DFT results

Y3Sb2S (P-3m1) by r2SCAN => density ρ 5.590 g/cm3, mean NN distance 2.968 angstrom, cell parameter a 4.238 angstrom, unit cell dimension c 10.36 angstrom, mean bond length between the Y site and its 6 nearest neighbours 2.997 angstrom
WN (P63/mmc) by PET-OMat-S (machine-learned potential) => energy relative to the Cm phase 153.9 meV/atom